Calculated properties

Calculations on HgMg5STe5 in No. 25 (in the Cd5HgSTe5 lattice) with HSE06 hybrid DFT yield a mean distance to the nearest neighbour of 2.772 Å and a mean distance from the Mg site to its 4 nearest neighbours of 2.782 Å.
Calculations on In6GaAlN6As2 in No. 8 with r2SCAN meta-GGA yield a density of states within about 0.4 eV of the Fermi level of 0.076 states/eV per atom.